Formula	Space group	System	Method	Remark	Result
V2Rh2GaAl	P-6m2	-	MACE-MPA-0 (machine-learned potential)	-	bulk modulus 171 GPa
MoRb2OCl5	No. 107	+2% biaxial strain parallel to (110), zero out-of-plane strain	OFR2	-	calculated band gap 1.05 eV
AlIn5P5As	No. 156	lattice fixed to that of In5AlP5Sb	r2SCAN	-	mean distance to the nearest neighbour 2.546 Å; mean distance from the As site to its 4 nearest neighbours 2.632 Å
GeClBr	No. 12	-	HSE06+BSE	-	refractive index at 589 nm with excitons 2.465
SnAu2SbBi2	No. 8	at 4 gigapascals	HISS+SOC	-	calculated band gap 0.00 eV
Al5Cu2Ni2Co	No. 99	-	r2SCAN	-	formation energy -0.48 eV/atom
Ni4Ta3	No. 139	(110) biaxial strain, ε = +1.6%	r2SCAN	-	strain normal to the (110) plane -1.208 %
Bi2CdMgNaK	No. 25	-	HSE06	-	density 5.351 g/cm³; mean distance to the nearest neighbour 3.174 Å; lattice constant a 4.792 Å; lattice constant b 4.790 Å; lattice constant c 8.338 Å; mean distance from the K site to its 9 nearest neighbours 3.674 Å
Rh7Ti	No. 225	(110) biaxial strain, ε = -1%	PBEsol	-	volume 13.4 Å³/atom
PtCo6Rh	No. 123	(100) biaxial strain, ε = -3%	r2SCAN	-	calculated band gap 0.00 eV
Ta3Ba4NaO12	No. 229	+4.5% shear deformation between [110] and [001]	HSE06	doubtful: the result may have an error that comes from the set-up or the analysis	hole mass (harmonic mean over directions) 0.967 m_e
PtSSe	No. 156	-	r²SCAN+D3(BJ)	-	volume 19.8 Å³/atom
Y2AuPt3	P4mm	-	PBEsol	-	density 13.94 g/cm³; mean distance to the nearest neighbour 2.895 Å; lattice constant a 3.590 Å; lattice constant c 8.874 Å; mean distance from the Pt site to its 10 nearest neighbours 2.938 Å
AmBr2	P21/c	-	r2SCAN	without LO-TO splitting	highest zone-center phonon 143 cm-1
CoLa2MgO6	No. 148	+0.8% uniaxial strain parallel to [0001]	optB86b-vdW	-	magnetic moment 0.10 μB/atom
La2SnBr2	R-3m	-1% biaxial strain in the (0001) plane	r²SCAN+D3(BJ)	-	energy relative to the unstrained cell 1.504 meV/atom; mean in-plane stress, positive in tension -0.675 GPa